Computed values

When a neutral Zn atom on Ga's site in clean Ga-adatom GaN(000-1)-(2×2) surface (slab model with a 1.05 nm² lateral cell) is calculated with r2SCAN+rVV10 (remark: this method missed its lab check; may include the trapping of the dopant's carrier; the polar slab has an unscreened field), the segregation energy from the sixth atomic layer to an adatom's place (negative if favourable) is -1.83 eV, the ΔE_seg(L6→L2), negative for favourable segregation is -0.97 eV and the segregation energy from layer 6 to layer 4, negative if favorable is -0.20 eV. When a neutral S atom on N's site in GaN(0001) 2×2 (N adatoms, H-covered) (slab model with a 1.05 nm² lateral cell) is calculated with rev-vdW-DF2//r2SCAN+rVV10 (remark: r2SCAN+rVV10 missed its lab check; includes a rearrangement of the surface; may include the trapping of the dopant's carrier; the polar slab has an unscreened field), the segregation energy from the sixth atomic layer to an adatom's place (negative if favourable) is -1.62 eV and the ΔE_seg(L6→L2), negative for favourable segregation is -2.52 eV. We ran r2SCAN+rVV10 on a neutral Ga atom on Al's site in clean Al-adatom AlN(000-1)-(2×2) surface (slab model with a 1.00 nm² lateral cell) (remark: this method missed its lab check) and found that its segregation energy from the sixth atomic layer to an adatom's place (negative if favourable) is -0.39 eV, its ΔE_seg(L6→L2), negative for favourable segregation is -0.09 eV and its segregation energy from layer 6 to layer 4, negative if favorable is 0.00 eV. We ran RPBE//r2SCAN+rVV10 on a neutral As atom on Ge's site in clean adatom-covered Ge(111)-(2×2) surface (slab model with a 1.66 nm² lateral cell) (remark: r2SCAN+rVV10 missed its lab check) and found that its segregation energy from the sixth atomic layer to an adatom's place (negative if favourable) is -0.34 eV, its segregation energy from the sixth atomic layer to the top atomic layer (a threefold site) (negative if favourable) is -0.87 eV, its ΔE_seg(L6→L2), negative for favourable segregation is -0.55 eV and its ΔE_seg(L6→L3), negative for favourable segregation is -0.21 eV. When a neutral Sn atom on Si's site in clean adatom-covered Si(111)-(2×2) surface (slab model with a 1.54 nm² lateral cell) is calculated with r2SCAN+rVV10 (remark: this method missed its lab check), the segregation energy from the sixth atomic layer to an adatom's place (negative if favourable) is -1.15 eV, the segregation energy from the sixth atomic layer to the top atomic layer (a site that bears an adatom) (negative if favourable) is -0.63 eV, the segregation energy from the sixth atomic layer to the top atomic layer (a threefold site) (negative if favourable) is -0.68 eV, the ΔE_seg(L6→L2), negative for favourable segregation is -0.42 eV and the ΔE_seg(L6→L3), negative for favourable segregation is -0.19 eV. When a neutral P atom on Si's site in clean adatom-covered Si(111)-(2×2) surface (slab model with a 1.54 nm² lateral cell) is calculated with r2SCAN+rVV10 (remark: this method missed its lab check), the segregation energy from the sixth atomic layer to an adatom's place (negative if favourable) is -0.21 eV, the segregation energy from the sixth atomic layer to the top atomic layer (a site that bears an adatom) (negative if favourable) is -0.33 eV, the segregation energy from the sixth atomic layer to the top atomic layer (a threefold site) (negative if favourable) is -1.24 eV, the ΔE_seg(L6→L2), negative for favourable segregation is -0.41 eV and the ΔE_seg(L6→L3), negative for favourable segregation is -0.37 eV. We ran RPBE//r2SCAN+rVV10 on a neutral Sb atom on Si's site in clean adatom-covered Si(111)-(2×2) surface (slab model with a 1.54 nm² lateral cell) (remark: r2SCAN+rVV10 missed its lab check) and found that its segregation energy from the sixth atomic layer to an adatom's place (negative if favourable) is -1.62 eV, its segregation energy from the sixth atomic layer to the top atomic layer (a site that bears an adatom) (negative if favourable) is -1.01 eV, its segregation energy from the sixth atomic layer to the top atomic layer (a threefold site) (negative if favourable) is -1.56 eV, its ΔE_seg(L6→L2), negative for favourable segregation is -0.67 eV and its ΔE_seg(L6→L3), negative for favourable segregation is -0.36 eV. When a neutral B atom on Ge's site in clean adatom-covered Ge(111)-(2×2) surface (slab model with a 1.66 nm² lateral cell) is calculated with rev-vdW-DF2//r2SCAN+rVV10 (remark: r2SCAN+rVV10 missed its lab check), the segregation energy from the sixth atomic layer to an adatom's place (negative if favourable) is 1.38 eV, the segregation energy from the sixth atomic layer to the top atomic layer (a site that bears an adatom) (negative if favourable) is 1.09 eV, the segregation energy from the sixth atomic layer to the top atomic layer (a threefold site) (negative if favourable) is 0.62 eV, the ΔE_seg(L6→L2), negative for favourable segregation is -0.03 eV and the ΔE_seg(L6→L3), negative for favourable segregation is -0.14 eV. We ran r2SCAN+rVV10 on a neutral B atom on Ga's site in clean Ga-adatom GaN(000-1)-(2×2) surface (slab model with a 1.05 nm² lateral cell) (remark: this method missed its lab check) and found that its segregation energy from the sixth atomic layer to an adatom's place (negative if favourable) is -0.68 eV, its ΔE_seg(L6→L2), negative for favourable segregation is -0.83 eV and its segregation energy from layer 6 to layer 4, negative if favorable is -0.24 eV.